Computed values

At the derived from HSE06, and from the study of doping limits (r2SCAN, against HSE06's band edges) level, orthorhombic CuSbS [Pnma] shows a width of the Fermi-level window between the doping limits of 1.49 eV.

According to derived from HSE06, and from the study of doping limits (r2SCAN, against HSE06's band edges), Cu2BeSnS4 [I-4] has a width of the Fermi-level window between the doping limits of 0.89 eV.

At the derived from HSE06, and from the study of doping limits (r2SCAN, against HSE06's band edges) level, wurtzite-derived cadmium germanium nitride shows a width of the Fermi-level window between the doping limits of 1.98 eV.

At the derived from HSE06, and from the study of doping limits (r2SCAN+rVV10, against HSE06's band edges) level, defect chalcopyrite cadmium indium selenide shows a width of the Fermi-level window between the doping limits of 1.31 eV.

At the derived from HSE06, and from the study of doping limits (r2SCAN+rVV10, against HSE06's band edges) level, Cu2CdGeTeSe3 [Cm] shows a width of the Fermi-level window between the doping limits of 0.58 eV.

At the derived from HSE06, and from the study of doping limits (r2SCAN, against HSE06's band edges) level, cubic tin disulfide [Fd-3m] shows a width of the Fermi-level window between the doping limits of 2.26 eV.

According to derived from HSE06, and from the study of doping limits (r2SCAN, against HSE06's band edges), ZnAlAsS [R3m] has a width of the Fermi-level window between the doping limits of 1.39 eV.

According to derived from HSE06, and from the study of doping limits (r2SCAN+rVV10, against HSE06's band edges), tetragonal ordered Mg0.5Hg0.5SiP2 [I-4] has a width of the Fermi-level window between the doping limits of 1.44 eV.

According to derived from HSE06, and from the study of doping limits (r2SCAN+rVV10, against HSE06's band edges), tetragonal ordered InSb0.5P0.5 [I-42d] has a width of the Fermi-level window between the doping limits of 2.16 eV.

According to derived from HSE06, and from the study of doping limits (r2SCAN+rVV10, against HSE06's band edges), cubic IrAsTe [P213] has a width of the Fermi-level window between the doping limits of 1.18 eV.

At the derived from HSE06, and from the study of doping limits (r2SCAN+rVV10, against HSE06's band edges) level, cubic ordered Mg0.125Cd0.875Te [F-43m] shows a width of the Fermi-level window between the doping limits of 1.96 eV.

According to derived from HSE06, and from the study of doping limits (r2SCAN, against HSE06's band edges), hexagonal perovskite Ba5Nb4O15 has a width of the Fermi-level window between the doping limits of 2.80 eV.